Calculated properties

formula & space group & functional & total magnetic moment per atom [Bohr magnetons per atom] \\
\hline
NiIr$_{2}$ & #63 & r2SCAN & 0.0 \\
Ni$_{3}$V$_{2}$S$_{8}$ & #55 & r2SCAN & 0.0 \\
PdPuCl6 & C2/m & r2SCAN+rVV10 & 0.0 \\
RbAgOsBr6 & C2 & r2SCAN+rVV10 & 0.0 \\
PbMn$_{3}$(PO$_{4}$)$_{3}$ & #74 & r2SCAN+U & 0.0 \\
CeRuSi & #129 & r2SCAN & 0.4 \\
Ag(NO3)2 & C2/c & r2SCAN+rVV10 & 0.0 \\
Mn$_{5}$PdPt$_{6}$ & #71 & r2SCAN & 0.0 \\